Computed values

According to HSE06-D3(BJ)//r²SCAN+rVV10, H2 adsorbed on a full inhibitor layer of hexafluoroacetylacetone (enol) (bound by Hhfac + OH* → C5HO2F6* + H2O; 0.7 per nm²) on methyl-functionalized amorphous SiO2 (model of SiOCH) with 2.8 Si-CH3/nm² and 1.4 OH/nm² (lateral cell area: 1.45 nm²) (remark: r2SCAN+rVV10 missed its lab check on layers' densities and losses; one patch of a glass that a learned potential made; the slab may have a lower form) has a molecular adsorption energy (negative if bound) of -0.07 eV.